First-principles data

r²SCAN run on Mg-Ag-In compound Mg4AgIn5 in P4/mmm, (110) surface plane, slab thickness = 4.5 Å finished: E_surf = 0.65 J/m²